| Formula | Space group | Method | Result |
|---|---|---|---|
| monoclinic Ga2Sc4S | C2/m | r2SCAN meta-GGA | optical reflectivity R at 450 nm 40 %; optical reflectivity R at 550 nm 49 %; optical reflectivity R at 633 nm 48 %; optical reflectivity R at 650 nm 47 % |
| LaAgOTe | P4/nmm | HSE06 hybrid DFT | calculated energy band gap 2.40 eV |